DFT results

Formula; Symmetry; System; Functional; Remark; Result
C monomer on W(100); -; -; GGA-PBEsol; the same calculation in r2SCAN+rVV10 missed its lab check on barriers; "lowest-barrier direction's hop activation energy 1.850 eV; second-lowest directional hopping barrier for surface diffusion 2.115 eV"
gaseous SiMe3(iBu)⁺; -; doublet, cation of: isobutyltrimethylsilane; ωB97X-D3(BJ); -; "Hirshfeld charge of the silicon atom 0.50 e; q_Hirshfeld per Me ligand 0.02 e; Hirshfeld charge on the isobutyl ligand 0.42 e; Hirshfeld ρs(Si) 0.18; Hirshfeld spin population of each methyl group bound to the central atom 0.04; Hirshfeld spin population on the isobutyl ligand 0.70"
amorphous Ga-Zn-O with Ga:Zn = 1:2; -; "Zn atom (neighbours O at 1.90, 1.95, 2.11 and 2.36 Å; H at 1.62 Å; nearest metal Zn at 2.83 Å; 1.62 Å from the defect) at interstitial H (charge 0; as H on metal; nearest metals Zn at 1.6 Å, Zn at 1.7 Å, Ga at 2.6 Å, Zn at 2.7 Å and Zn at 2.9 Å)"; HSE06 on r²SCAN geometries; "a learned potential made the glass; the structure isn't a minimum in HSE06; the isotropic part lacks core polarization; this form is never the stable one in HSE06"; "Fermi contact term a_iso for ⁶⁷Zn 34.2 MHz; smallest-magnitude principal component of the zinc-67 hyperfine interaction 22.0 MHz; intermediate-magnitude principal value of the ⁶⁷Zn hyperfine tensor 31.7 MHz; largest-magnitude principal component of the zinc-67 hyperfine interaction 48.9 MHz"
O-deficient, Y-doped monoclinic ZrO2 (P21/c), 6.25% of cation sites holding Y and 1.56% of O sites empty for charge neutrality; -; lattice-matched to the polar phase's (001) plane under 0% biaxial strain, own minimum-energy orientation, cation disorder from a single Zr30Y2O63 SQS; HSE06 on r²SCAN+rVV10 geometries; not checked against measurements; energy relative to the polar orthorhombic Pca2_1 film -43.9 meV per formula unit
amorphous form of In2O3; -; "O atom (neighbours In at 2.05 Å (which has 5 O), In at 2.09 Å (5 O), In at 2.17 Å (5 O); 2.78 Å from the defect) at an O vacancy (charge +2; the missing O was bonded to 4 In; nearest metals In at 2.1 Å, In at 2.2 Å, In at 2.9 Å, In at 3.0 Å and In at 3.9 Å)"; LAK on r²SCAN geometries; "such values missed their lab check; a learned potential made the glass"; "electric quadrupole coupling constant C_Q of the O-17 nucleus 3.09 MHz; electric field gradient asymmetry parameter 0.09"
Pbca Hf0.5Zr0.5O2 doped with 3.12% Si on the cation sublattice plus 1.56% uncompensated vacancies on the O sublattice; -; zero external stress, random alloy modelled by one Zr16Hf15SiO63 SQS; r²SCAN+rVV10; -; "mean Bader charge on Si atoms 3.25 e; mean Bader charge on Hf atoms 2.70 e; mean Bader charge on Zr atoms 2.65 e; mean Bader charge on O atoms -1.37 e"
the reaction cyclo[C(CCH)CCCHCH]* → CHCC(C)CHCHC* on Ir(211); -; -; RPBE//rev-vdW-DF2; not checked against measurements; reaction energy relative to isolated adsorbed species, without coadsorbate interactions -0.40 eV
pair of neutral B and Kr atoms in vacuum; -; lowest state found, referenced to the free atoms; scalar-relativistic MP2; not checked against measurements; "potential energy of interaction with the atoms 0.4 Å apart 788.3 eV; potential energy of interaction with the atoms 0.45 Å apart 572.3 eV; potential energy of interaction with the atoms 0.5 Å apart 425.0 eV; potential energy of interaction with the atoms 0.6 Å apart 250.8 eV; potential energy of interaction with the atoms 0.7 Å apart 159.3 eV; potential energy of interaction with the atoms 0.8 Å apart 104.5 eV"
pristine RuAl (110) facet; -; "surface Al atom (bonded to 6 Ru and 4 Al, and to Cl of the adsorbate; level with the adsorbate-free surface's top heavy atom) beside reacted AlMeCl2 (split into CH3AlCl (on Ru) and Cl (on Al and Ru)), adsorption density 1.00 nm⁻²"; PBEsol ΔSCF on r²SCAN+rVV10 geometries; "its lab check passed, but had no case like this; its calibration, in a metal, may not carry over; other products may be lower"; EB(Al 2p3/2) (EF = 0, calibrated to one experimental line) 72.46 eV
a-Al2O3 with an OH site density of 7.2 sites/nm²; -; "MoCl5 adsorbed on a full inhibitor layer of benzotriazole (bound by benzotriazole + OH* → C6H4N3* + H2O; 3.6 per nm²), less one molecule per cell,, in-plane cell area 1.11 nm², pressure of the gas 10 Pa"; transition-state theory on optB88-vdW//r²SCAN+rVV10; "not checked against measurements; one patch of a glass that a learned potential made; the slab has a lower form; with estimated vibrations"; log10 of the equilibrium fractional coverage by the intact molecule at 400 °C, ignoring reactions -2.9
β polymorph of Ga2O3 (C2/m) with 6.3×10²⁰ hydrogen atoms per cm³ in place of 1.11% of its oxygen atoms; -; dopants: neutral and periodic, site neighbors: 3 Ga (1 tetrahedral), lattice: undoped r2SCAN, site symmetry: m, SOC: off; LAK on r²SCAN geometries; "the same calculation in HSE06 missed its lab check; another form is close in energy, and other methods may prefer it"; "Fermi level relative to the valence band maximum 4.088 eV; increase in the optical gap ΔEg,opt 0.852 eV; electron conductivity effective mass 0.412 m_0; unscreened plasma frequency 1.46 eV"
amorphous Ga-Zn oxide (Ga:Zn = 2:1); -; Zn atom (bonded to 5 O at 1.91 to 2.49 Å), defect-free, quenched sample 2; r²SCAN; "such values missed their lab check; a learned potential made the glass"; "zinc-67 quadrupolar coupling C_Q -28.1 MHz; electric field gradient asymmetry parameter 0.52"
amorphous InGaZnO4 (cooled at 3 K/ps); -; "O atom (bonded to 1 In, 1 Ga and 1 Zn; to 1 In, 1 Ga and 2 Zn without the defect; 3.38 Å from the defect) at an O vacancy holding one H (charge +1; as H on metal; the missing O was bonded to 2 Ga and 2 Zn; nearest metals Zn at 1.6 Å, Zn at 2.2 Å, Ga at 2.3 Å, Ga at 2.6 Å and Ga at 3.5 Å)"; HSE06 on r²SCAN geometries; "such values missed their lab check; a learned potential made the glass"; electric quadrupole coupling constant C_Q of the O-17 nucleus 3.57 MHz
WC-type MoP; -; (10-10) single crystal, in-plane transport perpendicular to [0001], fully diffuse surface scattering (p = 0); r²SCAN + a Boltzmann size-effect model; "not checked against measurements; its bulk resistivity comes from a calculation that missed its lab check"; "square-wire resistivity at 295 K and 5 nm linewidth 35.8 μΩ cm; square-wire resistivity at 295 K and 10 nm linewidth 24.0 μΩ cm; square-wire resistivity at 295 K and 20 nm linewidth 18.0 μΩ cm"
rutile TiO2 supercell (8 formula units) with 1 In and 1 Ta substituting for Ti atoms; -; stress-free P1 structure, lowest-energy arrangement identified; r²SCAN+rVV10; "not checked against measurements; functionals give different space groups"; largest O displacement magnitude u_max from ideal positions 0.18 Å
β-Ga2O3; -; substitutional carbon on the oxygen site, 4i Wyckoff site, 3 Ga neighbours, mean distance 1.87 Å; r²SCAN with HSE06 band edges; "a charge may not be stable; the host's gap may be too narrow"; "(2+/3+) level relative to the valence band maximum 1.77 eV; (2+/3+) level's depth below the conduction band minimum 2.42 eV; (+/2+) level relative to the valence band maximum 1.84 eV; (+/2+) level's depth below the conduction band minimum 2.36 eV; (0/+) level relative to the valence band maximum 1.96 eV; (0/+) level's depth below the conduction band minimum 2.24 eV"
pair of neutral Mn and Zn atoms in vacuum; -; lowest-lying state found, unrestricted orbitals; scalar-relativistic PBE0; unlike r2SCAN's; "number of excess majority-spin electrons at a distance of 0.6 Å 1; number of excess majority-spin electrons at a distance of 1.5 Å 5"
alpha-quartz SiO2; P3221; Fe on Si's site, charge 0, spin 2, about C2 symmetry, nucleus: O with 2 Si at 1.61 Å, 4.03 Å from the atom with the most spin, mean of 2 alike; HSE; -; "¹⁷O principal hyperfine coupling constant (smallest in magnitude) 0.03 MHz; intermediate-magnitude principal value of the ¹⁷O hyperfine tensor 0.10 MHz; ¹⁷O A-tensor eigenvalue of largest magnitude -1.15 MHz; core correction A1c to the ¹⁷O Fermi-contact hyperfine coupling 0.23 MHz"
P-for-Si substitution at the fluorite CoSi2 Σ3 (112)[1-10] STGB; -; 1 solute atom per 1.04 nm²; RPBE; not checked against measurements; energy of the solute at its most stable segregation site minus that on a substitutional site in bulk CoSi2 -0.03 eV
cubic Cu; Fm-3m; (111) cleavage with Ge replacing Cu atoms at the fracture plane, Ge coverage 4.52 atoms nm⁻² or 1 per 4 primitive 1×1 cells, no net cell charge, cleavage through a 2.06 Å interlayer gap; PBEsol on rescaled r²SCAN geometries; not checked against measurements; "W_sep(with Ge) − W_sep(pure) per Ge atom for rigid cleavage -0.77 eV; maximum traction under rigid separation (estimated at the r2SCAN peak-traction opening) 20.4 GPa; relative change in maximum cleavage stress with respect to the pristine crystal, estimated at the separation where the r²SCAN traction peaks -13.9 %"
reaction BCl3(g) + Si2Cl6(g) → BCl2SiCl3(g) + SiCl4(g); -; -; transition-state theory with Eckart tunneling on CCSD(T)//ωB97X-D3(BJ); not checked against measurements; "log10 k_HPL at 100 °C (k in cm³/molecule/s) -51.9; log10 k_HPL at 200 °C (k in cm³/molecule/s) -44.2; log10 k_HPL at 300 °C (k in cm³/molecule/s) -39.1; log10 k_HPL at 400 °C (k in cm³/molecule/s) -35.5"
amorphous In-Ga-O with In:Ga = 1:5; -; O atom (bonded to 2 In and 2 Ga at 1.96 to 2.24 Å), pristine, quenched model 2; LAK on r²SCAN geometries; "such values missed their lab check; a learned potential made the glass"; electric quadrupole coupling constant C_Q of the O-17 nucleus -2.85 MHz
gas-phase reaction ZrCl2(OiPr)2 → ZrCl(OiPr)2 + Cl; -; -; a collision-limit estimate on CCSD(T)//PBE0-D3(BJ); not checked against measurements; "log10(k∞,max/s⁻¹) at 200 °C -37.2; log10(k∞,max/s⁻¹) at 300 °C -27.7; log10(k∞,max/s⁻¹) at 400 °C -21.1"
a free-standing (001) film of 7 cation layers cut from monoclinic (P21/c) Hf0.5Zr0.5O2; -; Hf and Zr in alternate planes, bare; r²SCAN+rVV10; "not checked against measurements; the k-mesh can miss a band edge"; "ionization energy (IE) on the side with the higher vacuum energy 7.31 eV; ionisation energy on the lower-vacuum-level side 7.20 eV; electron affinity χ on the side with the higher vacuum level 3.46 eV; electron affinity relative to the lower of the film's two vacuum levels 3.35 eV; theoretical electronic band gap (counting any surface states) 3.9 eV"